DFT results

formula  case  method  remark  result
clean GaSb(110)  reaction In (adatom) + Ga (top layer) → In (top layer) + Ga (adatom) (incorporation of an adatom), 1.58 nm² cell  r2SCAN+rVV10  includes a rearrangement of the surface  average In adatom–substrate bond length 3.13 Å
chlorine-passivated germanium (110) surface  neutral In atom on Ge's site, 1.36 nm² cell  r2SCAN+rVV10  includes the strain of a crowded layer  average indium–host bond length in the first atomic layer of the surface 2.69 Å; average bond length between In in the second atomic layer and its host neighbors 2.58 Å; d_mean of the In–host bonds, In in the 3rd atomic layer 2.58 Å; mean In-host bond length, fourth atomic layer 2.57 Å; average bond length between an In atom in the sixth atomic layer and its host neighbors 2.56 Å; mean In–host bond length in the top atomic layer, without that site's Cl 2.59 Å